adsorbed CHC(O)CHCC on Al/Ru-terminated RuAl(110) was studied in rev-vdW-DF2, where its shortest bond from adsorbate C to surface Ru equals 1.97 Å, its shortest bond from adsorbate C to surface Al equals 2.15 Å, its shortest bond from adsorbate O to surface Al equals 1.85 Å, its shortest bond from adsorbate O to surface Ru equals 2.27 Å, its longest C-C bond length within the adsorbate equals 1.46 Å and its longest C-H bond length within the adsorbate equals 1.10 Å.

An O_N-Ge_Al pair in aluminium nitride (charge -1, spin 1/2, about C1 symmetry, nucleus: Al with 1 O at 1.84 Å and 3 N at 1.90 to 1.96 Å, 2.77 Å from the atom with the most spin) was studied in DD-PBE0 on HSE06 geometries (remark: this charge is never the stable one; the sign means little, as η is near 1), where its quadrupole coupling eQVzz/h of ²⁷Al equals -3.44 MHz.

A H_i-Ag_Si pair in elemental silicon (minimum-energy configuration at every charge state) was studied in r²SCAN, where its lowest principal value of the elastic dipole (positive if it expands the crystal) (charge -1, Fermi level at the valence band top) equals 0.3 eV, its middle principal value of the elastic dipole (positive if it expands the crystal) (charge -1, Fermi level at the valence band top) equals 5.4 eV and its highest principal value of the elastic dipole (positive if it expands the crystal) (charge -1, Fermi level at the valence band top) equals 10.2 eV.

a Ge dangling bond (backed by two Si and one Ge) near the interface of SiO2 on relaxed Si0.5Ge0.5(001) (0.5 Å into the Si0.5Ge0.5 from interface 2, total charge 0, reaction: Ge-H + HF → Ge-F + H2) was studied in HSE (remark: one path at one site in one model; the products have a lower arrangement; not checked against measurements), where its reverse barrier equals 1.07 eV and its reaction energy (final less initial state) equals 0.48 eV.

An ordered monolayer of the phosphonic acid C12H11O3P (R-PO(OH)2 → RPO3H* + ½ H2, R = biphenyl-4-yl) on pristine (111) facet of Ag was studied in optB88-vdW on rev-vdW-DF2 geometries (remark: this kind of calculation missed its lab check), where its packing density with the lowest energy per molecule (out of 3.47, 3.97 and 4.63) equals 4.63 molecules/nm².

An In atom (bonded to 5 O; 2.78 Å from the defect) at an O vacancy (charge +2; the missing O was bonded to 4 In; nearest metals In at 2.6 Å, In at 2.7 Å, In at 2.7 Å, In at 2.8 Å and Zn at 3.4 Å) in amorphous In-Zn oxide (In:Zn = 1:1) was studied in HSE06 on r²SCAN geometries (remark: such values missed their lab check, which had only other elements; a learned potential made the glass; includes a lasting rearrangement of the glass; the sign means little, as η is near 1), where its quadrupole coupling C_Q of ¹¹⁵In equals -171 MHz.

Cu on Hf's site in HfSiO4 (I41/amd) (net spin 2 μB at charge -1 and 1 μB at charge -2) was studied in r²SCAN + one-dimensional multiphonon theory with HSE06 coupling (remark: from an extrapolated curve; other routes probably dominate; such values missed their lab check badly, and real capture can be far faster), where its direct multiphonon capture cross-section at 300 K (hole capture at charge -2) equals 2.2e-19 cm².

adsorbed AlCl2I → adsorbed AlClI + adsorbed Cl on η2-CuAl(001) with Al/Cu termination, lattice axes labelled so that b < c < a was studied in rev-vdW-DF2 (remark: this method missed its lab check; the saddle is mainly another motion than the bond's breaking), where its activation barrier from the adsorbed reactant equals 0.45 eV and its energy of the transition state relative to the gas-phase reactant equals -1.85 eV.

Within r²SCAN, an O atom (bonded to 3 In; 2.55 Å from the defect) at an O vacancy with one H 2.3 Å away (charge -1; as H on metal; the missing O was bonded to 4 In; the metals nearest to the vacant site are Ga at 1.6 Å, In at 2.2 Å, In at 2.3 Å, In at 2.6 Å and In at 3.7 Å) in amorphous indium-gallium oxide (3:1 In:Ga) (remark: such values missed their lab check; a learned potential made the glass; it may ionize in a larger cell; metals trap two of the electrons, and in HSE06 such forms are almost never as stable as charge +1) is found to have a quadrupole coupling C_Q of ¹⁷O of 4.82 MHz and a field-gradient asymmetry η of 0.81.

A pair of hydrogen and oxygen interstitials in elemental ruthenium (P6_3/mmc, hexagonal) (supercell size: 96 sites) was studied in PBEsol on rescaled r²SCAN geometries (remark: not checked against measurements), where its binding energy (of the most stable configuration found, positive if they attract) equals -0.004 eV.

A Be_C-Be_C pair in cubic diamond (carbon) (charge +1, spin 1/2, about Cs symmetry, nucleus: C with 4 C at 1.54 to 1.56 Å, 2.46 Å from the atom with the most spin) was studied in HSE, where its isotropic ¹³C hyperfine coupling a equals 12.2 MHz, its axial ¹³C hyperfine coupling b (A∥ = a + 2b) equals 3.75 MHz, its net spin on the atom (in its Voronoi cell) equals 0.025 electrons, its net s spin on the atom (in its PAW sphere) equals 0.002 electrons and its net p spin on the atom (in its PAW sphere) equals 0.019 electrons.

perovskite SrZrO3:Hf (2 Hf_Zr per 8 f.u.) (single SQS realization, relaxed to zero stress then held at constant strain, P21/m symmetry, a ≤ b ≤ c in the pseudocubic frame, monodomain state at 0 K) was studied in DFT-LDA (remark: not checked against measurements), where its permittivity between fields of ±1 MV/cm (along a) equals 33.6, its polarization induced by 1 MV/cm (along a) equals 2.88 μC/cm² and its energy density stored at 1 MV/cm (along a) equals 1.45 J/cm³.

Within RPBE on rescaled r²SCAN geometries, a freestanding 1.19 nm thick membrane with (111) surface orientation, made of gold (Fm-3m, cubic) (5 atomic layers thick, top surface covered by an ordered fluorine overlayer at 6.8 atoms nm⁻², T = 300 K, current ∥ [10-1]) (remark: not checked against measurements) is found to have a ballistic conductance per width (Fermi level shifted by -0.2 eV) of 9.34 G₀/nm, a ballistic conductance per width (Fermi level shifted by -0.1 eV) of 9.49 G₀/nm, a ballistic conductance per width (Fermi level shifted by +0.1 eV) of 10.2 G₀/nm and a ballistic conductance per width (Fermi level shifted by +0.2 eV) of 9.99 G₀/nm.

An O atom (bonded to 1 In, 1 Ga and 2 Zn at 1.88 to 2.22 Å) in amorphous In-Ga-Zn oxide (In:Ga:Zn = 3:1:1) (defect-free, quenched sample 6) was studied in r²SCAN with semicore states (remark: such values missed their lab check; a learned potential made the glass), where its quadrupole coupling C_Q of ¹⁷O equals 2.95 MHz.

A Ga atom (bonded to 5 O at 1.83 to 2.15 Å) in amorphous In-Ga-Zn oxide (In:Ga:Zn = 1:2:1) (defect-free, quenched sample 7) was studied in r²SCAN with semicore states (remark: such values missed their lab check; a learned potential made the glass), where its quadrupole coupling C_Q of ⁷¹Ga equals -23.7 MHz.

Within HSE06-D3(BJ)//r²SCAN+rVV10, the reaction La(C2H5)3* → La vacancy + La(C2H5)3(g) at a top La atom (originally bonded to 8 Cl) on LaCl3(10-10) (1.96 nm² cell) (remark: not checked against measurements) is found to have a desorption energy of the etch product of 4.08 eV.

Within HSE, a V_B-Y_B pair in boron nitride (F-43m, cubic) (most stable configuration on the diffusion path) (remark: not checked against measurements) is found to have a lowest principal value of the elastic dipole (positive if it expands the crystal) (charge -3, Fermi level at the valence band top) of 25.1 eV, a middle principal value of the elastic dipole (positive if it expands the crystal) (charge -3, Fermi level at the valence band top) of 57.9 eV and a highest principal value of the elastic dipole (positive if it expands the crystal) (charge -3, Fermi level at the valence band top) of 69.6 eV.

Within HSE06 on r²SCAN geometries, an O atom (bonded to 1 In and 2 Ga; 3.40 Å from the defect) at an O vacancy (charge +2; the missing O was bonded to 1 In and 2 Ga; nearest metals Ga at 2.0 Å, Ga at 2.1 Å, In at 2.2 Å, Ga at 3.3 Å and Ga at 3.5 Å) in amorphous In-Ga oxide (In:Ga = 1:2) (remark: such values missed their lab check; a learned potential made the glass) is found to have a quadrupole coupling C_Q of ¹⁷O of 5.96 MHz.

an individual Mn atom on the (0001) surface of Os was studied in r²SCAN+rVV10 (remark: this method missed its lab check on metal adatoms), where its adsorption energy from the free atom (negative if bound) equals -3.895 eV.

W_In in indium monophosphide (minimum-energy configuration at every charge state) was studied in DD-r²SCAN, where its transition level above valence band (+1/0) equals 1.24 eV, its pressure coefficient of the transition level's height above the valence band (+1/0) equals -16 meV/GPa and its pressure coefficient of the transition level's depth below the conduction band (+1/0) equals 103 meV/GPa.

Within r²SCAN + T-matrix and Boltzmann transport, Be_Sn in tetragonal rutile tin(IV) oxide (charge state -2, off-center Be, free-carrier scattering neglected, defect concentration 1×10²⁰ cm⁻³, directionally averaged) (remark: this method missed its lab check on dopants that give free carriers; the defect's scattering is probably a little low) is found to have a lattice thermal conductivity at 300 K (with only the defect's force-constant change) of 25.7 W/(m K).

P63mc 4H-SiC with 1.56% substitution of C by Ti (7.6×10²⁰ cm⁻³) (uncharged dopants in a regular array, each on a quasi-cubic site next to 4 silicon atoms, r2SCAN lattice as before doping, mirror-only site symmetry, SOC ignored) was studied in LAK on r²SCAN geometries (remark: not checked against measurements), where its mean energy of the Ti d level in the conduction band (above the valence band edge) equals 3.14 eV, its bottom of the Ti d level in the conduction band (above the valence band edge) equals 3.00 eV, its top of the Ti d level in the conduction band (above the valence band edge) equals 3.71 eV, its filling of the Ti d level in the conduction band equals 0.0 % and its share on Ti of the Ti d level in the conduction band equals 51 %.

the reaction Si2Cl6* → 2 SiCl3* on Si-terminated NbSi2(10-12) precovered with 7.8 Cl per nm² (cell cross-section 1.53 nm^2) was studied in harmonic transition-state theory on r²SCAN+rVV10//rev-vdW-DF2 (remark: the same calculation in rev-vdW-DF2 missed its lab check on clean surfaces' barriers; the surface itself rearranges; counts from the reactant's rearranged layer; the top may be too high, as its layer is in a higher form than the reactant's; only an estimate, as no saddle converged; may be too fast, as any rise to the separated fragments isn't counted), where its log10 of the reaction probability per collision from the gas (300 °C, if the layer doesn't block it) equals -43.3.

Within HSE06 on r²SCAN geometries, a Ga atom (neighbours O at 1.84, 1.86, 1.87 and 1.87 Å; nearest metal Ga at 2.89 Å; 6.69 Å from the defect) at an O vacancy holding one H (charge 0; as H on metal; the missing O was bonded to 3 Ga; nearest metals Ga at 2.0 Å, Ga at 2.1 Å, Ga at 2.1 Å, Ga at 3.0 Å and Ga at 3.2 Å) in a-Ga2O3 (remark: a learned potential made the glass; this form is never the stable one in HSE06) is found to have a net s spin on the atom (in its PAW sphere) of 0.003 electrons, a net p spin on the atom (in its PAW sphere) of 0.003 electrons and a net d spin on the atom (in its PAW sphere) of 0.001 electrons.

Within binary-encounter-Bethe (BEB) theory on G0W0 levels//ωB97X-D3(BJ), gaseous TeH(OSiMe3) (name: hydrido(trimethylsiloxo)tellurium) (remark: not checked against measurements) is found to have an electron energy at the peak of the ionization cross section of 67 eV.

Within rev-vdW-DF2, TaCl5 on Al-terminated Al3Ta(110) with 7.2 preadsorbed CH3 per nm² (cell cross-section 1.4 nm^2) (remark: the layer has a lower arrangement that the search missed; a rough estimate, and no saddle; the path's top lies elsewhere) is found to have an energy to press the molecule through the layer, relative to the gas of 1.58 eV.

The reaction O(surface) + 1/2 S2(g) → S(surface) + 1/2 O2(g) on initially bare tetragonal SrTiO3(001), SrO-ended, after replacing 2.5 O per nm² by S (1.21 nm^2 surface supercell) was studied in RPBE//r²SCAN+rVV10 (remark: not checked against measurements), where its mean reaction energy (from zero up to this coverage) equals 0.56 eV.

Sn-alloyed polar Pca2₁ HfO2 with Sn on 6.25% of cation sites (coherent with the (001) plane of the polar phase at +2% biaxial strain, in its own most stable orientation, one SQS supercell (Hf30Sn2O64)) was studied in GGA-PBEsol (remark: not checked against measurements), where its shortest edge of the pseudocubic cell equals 4.963 Å, its middle edge of the pseudocubic cell equals 5.117 Å and its longest edge of the pseudocubic cell equals 5.339 Å.

A Ga atom (bonded to 4 O; 3.17 Å from the defect) at an O vacancy holding one H (charge -1; as H on metal; the missing O was bonded to 2 Ga and 1 Zn; nearest metals Zn at 1.8 Å, Ga at 1.8 Å, Ga at 2.4 Å, Ga at 3.0 Å and Ga at 3.2 Å) in amorphous gallium-zinc oxide (2:1 Ga:Zn) was studied in r²SCAN (remark: such values missed their lab check; a learned potential made the glass; it may ionize in a larger cell; metals trap two of the electrons), where its quadrupole coupling C_Q of ⁷¹Ga equals 15.2 MHz and its field-gradient asymmetry η equals 0.73.

Within DD-r²SCAN, B_i in quartz (silicon(IV) oxide) (P3_221, trigonal) (net magnetization 0 μB (q = +3), 1 μB (q = +2)) (remark: one charge is never the lowest (negative U); an unsure charge correction; one vibration describes it poorly; from an extrapolated curve; such values missed their lab check) is found to have a Huang Rhys factor (charge +2, from the geometry of charge +3) of 74.

Y_B in c-boron monophosphide (charge state +2, off-center Y, free-carrier scattering neglected, defect concentration 1×10²⁰ cm⁻³) was studied in r²SCAN + T-matrix and Boltzmann transport (remark: this method missed its lab check on dopants that give free carriers; rough, as its electronic state depends on the k-points; rough, as an atom is too loosely held to be harmonic; sensitive to a small gap between the defect's levels; its structure depends on the supercell's size), where its lattice thermal conductivity at 200 K equals 121 W/(m K), its lattice thermal conductivity at 400 K equals 82.1 W/(m K) and its lattice thermal conductivity at 600 K equals 65.3 W/(m K).

Within HSE06 on r²SCAN+rVV10 geometries, tetragonal (P42/nmc) HfO2 with Y on 12.5% of the cation sites and compensating vacancies on 3.12% of the O sites (clamped to the polar phase's (111) plane at -2% biaxial strain, in its own lowest orientation, one quasi-random Hf28Y4O62 cell) (remark: not checked against measurements; the tetragonal cell is distorted, and is tetragonal only on average) is found to have a highest filled level relative to the polar Pca21 film's (aligned at the anions) of -0.01 eV and a lowest empty level relative to the polar Pca21 film's (aligned at the anions) of 0.50 eV.